DFT results

Q: What does r²SCAN+rVV10 give for an inhibitor layer of 1,3-dimethylimidazol-2-ylidene (bound by IMe + H* → C5H9N2*) on methylated amorphous SiO2 as a model for SiOCH, with 2.8 Si–CH3 nm⁻² and 1.4 OH nm⁻² (A = 1.45 nm² per cell) (remark: this method missed its lab check on layers' densities and losses; one more molecule would fit; one patch of a glass that a learned potential made; the slab may have a lower form; this layer may not form)?
A: The stepwise reaction energy per added molecule for a coverage increase from 0 to 0.7 molecules/nm² is -1.60 eV and the stepwise reaction energy per added molecule for a coverage increase from 0.7 to 1.4 molecules/nm² is -0.90 eV.

Q: What does optB88-vdW on rev-vdW-DF2 geometries give for an ordered monolayer of the thiol C10H5F17S (R-SH → RS* + H*, R = 1H,1H,2H,2H-perfluorodecyl, H* on a surface anion) on HfO2(-111) (monoclinic, clean surface) (remark: not checked against measurements; a small difference, which magnifies errors; at one density or more, protons moved, so the layer isn't quite the equation's product)?
A: The ΔE per added molecule (2.29 → 3.44 molecules/nm², ΔE < 0 favorable) is -2.1 eV.